Calculated properties

Compound; Symmetry; System; Method; Mean lattice thermal conductivity in grains of 20 nm at 300 K by the Boltzmann equation in a learned potential [W/(m K)]
tetragonal CuBO2; I-42d; temperature: 300, grain: 20; Boltzmann equation in PET-MAD, on a structure that the potential relaxed and DFT didn't; 3.96